SiS$_{4}$ (space group I4$_{1}$/amd, tetragonal) / r2SCAN+rVV10 / density ρ 2.03 g/cm^3 / cohesive energy of the solid 3.70 eV per atom
VMo$_{2}$P (space group I-42m, tetragonal) / r²SCAN / density ρ 8.18 g/cm^3 / ΔE vs. competing phases 20 meV per atom / cohesive energy of the solid 5.32 eV per atom / total DOS at the Fermi energy 0.55 per eV per atom